First-principles data

When MnFeSn4 (100) [#97] (film thickness 6.5 Å) is calculated with GGA-PBEsol, the density of states N(E) averaged over approximately E_F ± 0.2 eV is 0.666 states/eV per atom, the spin polarization P close to the Fermi level is -44.65 % and the maximum atom-resolved spin moment is 3.218 μB.
When ReGa3 (100) [#136] (film thickness 6.5 Å) is calculated with BEEF-vdW, the density of states N(E) averaged over approximately E_F ± 0.2 eV is 0.536 states/eV per atom.
We ran MACE-MPA-0 (machine-learned potential) on a neutral Co vacancy defect in TaCoAl2 [#123] (supercell size: 32 atoms, reference: pure elements) and found that its energy of formation is 1.1 eV.
When CdMg3Zn2Te6 [#8] is calculated with GGA-PBEsol, the formation energy per atom is -0.6 eV/atom.
We ran HSE on a (010) film of YPtAg (≈14-Å-thick layer with the outermost Y substituted by Lu, indices in the ordered crystal's lattice basis) and found that its calculated band-gap energy is 0.0 eV.
We ran r²SCAN on Zr3Ni4Ge2Si2 [#71] and found that its Debye temperature from elastic wave velocities is 522.1 K.
We ran r²SCAN on TlIn2WO3F3 [#146] and found that its volume per atom is 18 Å³ per atom.
When substitutional In on the Sr site in BaSr2AlO4F [#140] (1 in every 8 substituted) is calculated with HSE, the substitution energy is 5.2 eV.
We ran HSE on substitutional Bi on the Te site in a sheet of Ga2S2Te (1 in every 12 substituted) (remark: doubtful) and found that its work function Φ is 5.3 eV.
We ran LC-ωPBE on Eu substituting for Rb (next to 8 Rb and 6 Sb) in Rb5CuSb2 [R-3m] (1 in 20) (remark: doubtful) and found that its calculated largest gap near E_F is 4.335 eV and its calculated gap between the highest occupied and lowest unoccupied levels is 4.335 eV.
We ran r²SCAN-L on a neutral O interstitial in Ga4Al4N7As [#8] (supercell of 32 atoms) and found that its density of states N(E) averaged over approximately E_F ± 0.4 eV is 0.003 states/eV per atom.
When Mg4Ag5Bi [#123] is calculated with HLE17, the density of states N(E) averaged over approximately E_F ± 0.2 eV is 0.336 states/eV per atom.
When CdCN2 (11-20) [#166] (film thickness 8.8 Å) is calculated with DFT-LDA, the electron affinity (EA) is 3.2 eV.
We ran GGA-PBEsol on a neutral N vacancy (site 1 of 2) in YHf2N3 [Immm] (30-atom cell) and found that its density of states N(E) averaged over approximately E_F ± 0.4 eV is 0.262 states/eV per atom.
When Y8Ge3Se5 [#166] is calculated with PET-OMat-S (machine-learned potential), the B_0 is 68 GPa.
We ran OFR2 on a substitutional Zn dopant in hcp Au (1 in every 36 substituted) and found that its density of states N(E) averaged over approximately E_F ± 0.4 eV is 0.312 states/eV per atom.
When ordered Mg0.2Zn0.8Rh (110) [#123] (film thickness 4.2 Å) is calculated with HISS, the density of states N(E) averaged over approximately E_F ± 0.2 eV is 0.460 states/eV per atom.
When a neutral Kr interstitial in ordered Zr2Ge0.5Si0.5 [#124] (supercell size: 24 atoms, reference: pure elements) is calculated with r²SCAN, the energy of formation is 9.2 eV.
We ran DFT-LDA on the (10-10) surface of Y3PdIn2Al3 [P-62m] (18.5 Å film) and found that its calculated band-gap energy is 0.0 eV.
We ran HSE12s+SOC on substitutional P on the As site in In2Ga5As2Sb5 [#44] (1 in every 4 substituted) and found that its calculated largest gap near E_F is 0.223 eV and its calculated gap between the highest occupied and lowest unoccupied levels is 0.223 eV.
When MgAg4Al2 (0001) [#166] (film thickness 6.9 Å) is calculated with GGA-PBEsol (remark: doubtful), the work function Φ is 3.8 eV.
When Sr3VPO8 [#160] is calculated with optB88-vdW, the calculated band-gap energy is 3.8 eV.
When Sr2BiF2 (101) [#139] (film thickness 11.6 Å) is calculated with HSE, the calculated band-gap energy is 0.0 eV.
When a neutral Fe antisite on the Ni site in FePtNi2 [#139] (supercell size: 32 atoms, reference: pure elements) is calculated with SevenNet-l3i5 (machine-learned potential), the energy of formation is 0.1 eV.
When MgHgZnS3 [#44] is calculated with r²SCAN, the volume per atom is 23 Å³ per atom.
We ran HISS+SOC on a (010) film of Tl2Se5 (thickness: approx. 12 Å) and found that its electron affinity (EA) is 4.2 eV.
When a neutral Ba vacancy defect (14-fold site) in Ba5Sb3 [#193] (32-atom supercell, Sb-rich conditions) is calculated with r²SCAN, the energy of formation is -1.1 eV.
When substitutional Pb on the Bi site (site 2 of 3) in ordered Ba0.5Sr0.5MgBi2 [#107] (1 in every 20 substituted) is calculated with mBEEF (remark: doubtful: it includes the strain energy of another functional's geometry), the substitution energy is 0.9 eV.
We ran PBEsol+D4+SOC on tetragonal CsSrCl3 (100) (film thickness 15.5 Å) and found that its electron affinity (EA) is 2.1 eV.
We ran HSE on Tl2HfCl4I2 [C2/m] and found that its calculated band-gap energy is 3.6 eV.
When the (11-20) surface of RbK3Na2As2 [P3m1] (5.3 Å film) is calculated with r²SCAN+rVV10, the IP is 2.3 eV.
When substitutional Zr on the Ca site in CaMgLa2 [#123] (1 in every 8 substituted) is calculated with HSE, the substitution energy is 1.5 eV.